Computed values

| Crystal | Symmetry | Functional | Result |
|---|---|---|---|
| CuAuO2 | I4122 | HSE06 | calculated lowest direct bandgap 0.93 eV |
| K3BiPu2S6 | No. 12 | r2SCAN+rVV10 | calculated lowest direct bandgap 0.85 eV; calculated band gap in the presence of spin-orbit coupling 0.67 eV |